Simulation summary

r2SCAN+rVV10 run on Li2Ga3AlAs2Te4 (Cm) finished: modulus of rigidity (G) = 17 GPa, elastic modulus (E) = 45 GPa
r2SCAN run on Bi2Ti2O7 (Cc) finished: modulus of rigidity (G) = 48 GPa, elastic modulus (E) = 127 GPa
PBEsol run on cubic scandium palladium germanide (ScPd2Ge) (Fm-3m) finished: modulus of rigidity (G) = 13 GPa, elastic modulus (E) = 37 GPa
r2SCAN+U run on FeO (P42/mmc) finished: modulus of rigidity (G) = 25 GPa, elastic modulus (E) = 71 GPa; vs observed: FeO (cubic, Fm-3m): shear modulus 46.8 GPa (single crystal, isotropic average from single-crystal constants, nonstoichiometric wüstite, zero-pressure value of linear fit, GHz ultrasonic interferometry)